We ran harmonic transition-state theory on RPBE//rev-vdW-DF2 on BNB* dissociation to BN* + B* at the (101̄5) surface of ruthenium and found that its log10 k_fwd (s⁻¹) at 200 °C is 0.5, its log10 k_fwd (s⁻¹) at 300 °C is 2.7, its log10 k_fwd (s⁻¹) at 400 °C is 4.3 and its log10 of the reverse reaction rate per site in s⁻¹ at unit coverages and 300 °C is 0.2.
When an O atom (bonded to 1 In, 2 Ga and 1 Zn; 2.90 Å from the defect) at an O vacancy (charge 0; the missing O was bonded to 2 In and 1 Ga; nearest metals Ga at 1.7 Å, In at 2.0 Å, In at 2.5 Å, Zn at 2.9 Å and In at 3.0 Å) in amorphous InGaZnO4 (cooled at 270 K/ps) is calculated with r²SCAN (remark: not checked against measurements; a learned potential made the glass; with the core hole its sign may differ), the initial-state O 1s core-level binding energy shift relative to the O average in the defect-free film is 0.71 eV and the defect-induced initial-state shift in the O 1s binding energy of the same atom is 0.05 eV.
We ran rev-vdW-DF2 on atomic H adsorbed on bare Co(0001) (coverage 1.19 per nm²) and found that its shortest adsorbate–surface H–Co distance is 1.75 Å.
We ran HSE06 on r2SCAN+rVV10 geometries on a free-standing (111) film of 2 cation layers cut from polar orthorhombic (Pca21) HfO2 (polar axis c, with 4 H2O taken up on each face per 45 Å² cell) (remark: the same calculation in r2SCAN+rVV10 missed its lab check; includes the effect of the field from its faces' net charge) and found that its energy of adsorption on the initially bare film, per H₂O (negative when energetically favoured) is -0.991 eV.